Compound  Symmetry  Method  Remark  Result
non-crystalline Co$_{0.89}$P$_{0.11}$  -  r2SCAN  a learned potential made the glass  Young's modulus 143.437 GPa
Fe$_{6}$GaB$_{2}$  Immm, #71  r2SCAN  -  Young's modulus 215 GPa; universal anisotropy index 1.1